At the MACE-MPA-0 (machine-learned potential) level, ScCrO4 (space group I41/amd) (started as I41/amd) (remark: without LO-TO splitting) shows an ω_max(Γ) of 828 cm⁻¹.